Calculated properties

Calculations on one Kr atom on free-standing monolayer h-BN with a six-atom hole (one ring) whose 6 rim atoms each carry one H (in its physisorption well) with r2SCAN+rVV10 yield a separation from the middle plane of the host sheet of 2.70 angstrom, an in-plane offset d∥ relative to the defect center of 0.09 angstrom, a q_Bader(Kr) of 0.00 e, a shortest guest–sheet Kr–H distance of 3.30 angstrom, a maximum displacement d_max of any atom in the sheet of 0.21 angstrom and a total magnetic moment of 0.00 μ_B.